Computed values

formula  symmetry  functional  average DOS within approximately ±0.4 eV of the Fermi level [states/eV per atom]
Hf2Ti3Si4  P21/c  hybrid DFT (HSE06)  0.445